{"compound": "Au2 In2 Ni3", "space_group": "R-3m, no. 166", "method": "r2SCAN", "plasma frequency [eV]": 5.76, "rms Fermi velocity [×10⁵ m/s]": 6.10, "resistivity times mean free path [×10⁻¹⁶ Ω m²]": 9.22, "lowest plasma frequency [eV]": 5.61, "highest plasma frequency [eV]": 5.84, "resistivity times mean free path along best axis [×10⁻¹⁶ Ω m²]": 9.18}
{"compound": "YRhBC", "space_group": "P4/nmm", "method": "r2SCAN", "plasma frequency [eV]": 4.88, "rms Fermi velocity [×10⁵ m/s]": 5.91, "resistivity times mean free path [×10⁻¹⁶ Ω m²]": 12.8, "lowest plasma frequency [eV]": 3.49, "highest plasma frequency [eV]": 5.44, "resistivity times mean free path along best axis [×10⁻¹⁶ Ω m²]": 10.7}
{"compound": "Au1 Cu4 Th1", "space_group": "F-43m, no. 216", "method": "r2SCAN", "plasma frequency [eV]": 4.17, "rms Fermi velocity [×10⁵ m/s]": 4.46, "resistivity times mean free path [×10⁻¹⁶ Ω m²]": 13.2}
{"compound": "Au2 Ti1 V5", "space_group": "P-4m2, no. 115", "method": "r2SCAN", "plasma frequency [eV]": 2.34, "rms Fermi velocity [×10⁵ m/s]": 1.84, "resistivity times mean free path [×10⁻¹⁶ Ω m²]": 18.2, "lowest plasma frequency [eV]": 2.21, "highest plasma frequency [eV]": 2.60, "resistivity times mean free path along best axis [×10⁻¹⁶ Ω m²]": 15.6}
{"compound": "Bi2 La1 Mg1", "space_group": "P4/nmm, no. 129", "method": "r2SCAN+rVV10", "plasma frequency [eV]": 3.77, "rms Fermi velocity [×10⁵ m/s]": 6.78, "resistivity times mean free path [×10⁻¹⁶ Ω m²]": 26.1, "lowest plasma frequency [eV]": 2.27, "highest plasma frequency [eV]": 4.33, "resistivity times mean free path along best axis [×10⁻¹⁶ Ω m²]": 21.5}
{"compound": "SrMg2Ag2", "space_group": "I4/mmm", "method": "r2SCAN", "plasma frequency [eV]": 5.70, "rms Fermi velocity [×10⁵ m/s]": 7.47, "resistivity times mean free path [×10⁻¹⁶ Ω m²]": 12.8, "lowest plasma frequency [eV]": 5.34, "highest plasma frequency [eV]": 5.88, "resistivity times mean free path along best axis [×10⁻¹⁶ Ω m²]": 11.9}
{"compound": "C2 Sb2 Ti3 V1", "space_group": "P3m1, no. 156", "method": "r2SCAN", "plasma frequency [eV]": 4.25, "rms Fermi velocity [×10⁵ m/s]": 4.89, "resistivity times mean free path [×10⁻¹⁶ Ω m²]": 13.8, "lowest plasma frequency [eV]": 2.77, "highest plasma frequency [eV]": 4.82, "resistivity times mean free path along best axis [×10⁻¹⁶ Ω m²]": 10.7}
{"compound": "Ag1 Au3 La2 Si4", "space_group": "P-4m2, no. 115", "method": "r2SCAN", "plasma frequency [eV]": 4.04, "rms Fermi velocity [×10⁵ m/s]": 6.49, "resistivity times mean free path [×10⁻¹⁶ Ω m²]": 21.4, "lowest plasma frequency [eV]": 2.97, "highest plasma frequency [eV]": 4.47, "resistivity times mean free path along best axis [×10⁻¹⁶ Ω m²]": 17.7}
{"compound": "Ir1 Mg1 P1", "space_group": "P2_1/c, no. 14", "method": "r2SCAN", "plasma frequency [eV]": 1.92, "rms Fermi velocity [×10⁵ m/s]": 4.26, "resistivity times mean free path [×10⁻¹⁶ Ω m²]": 60.2, "lowest plasma frequency [eV]": 1.65, "highest plasma frequency [eV]": 2.29, "resistivity times mean free path along best axis [×10⁻¹⁶ Ω m²]": 44.1}
{"compound": "Al2 Pd4 Sr3", "space_group": "C2/m, no. 12", "method": "r2SCAN", "plasma frequency [eV]": 4.06, "rms Fermi velocity [×10⁵ m/s]": 5.70, "resistivity times mean free path [×10⁻¹⁶ Ω m²]": 18.5, "lowest plasma frequency [eV]": 2.34, "highest plasma frequency [eV]": 5.43, "resistivity times mean free path along best axis [×10⁻¹⁶ Ω m²]": 11.6}
{"compound": "La3Zn3Al8", "space_group": "Immm", "method": "r2SCAN", "plasma frequency [eV]": 3.45, "rms Fermi velocity [×10⁵ m/s]": 4.81, "resistivity times mean free path [×10⁻¹⁶ Ω m²]": 21.7, "lowest plasma frequency [eV]": 3.12, "highest plasma frequency [eV]": 3.74, "resistivity times mean free path along best axis [×10⁻¹⁶ Ω m²]": 19.7}
{"compound": "Ru5 Sc1 Y4", "space_group": "P4/mmm, no. 123", "method": "r2SCAN", "plasma frequency [eV]": 6.36, "rms Fermi velocity [×10⁵ m/s]": 6.70, "resistivity times mean free path [×10⁻¹⁶ Ω m²]": 8.73, "lowest plasma frequency [eV]": 5.83, "highest plasma frequency [eV]": 6.60, "resistivity times mean free path along best axis [×10⁻¹⁶ Ω m²]": 8.11}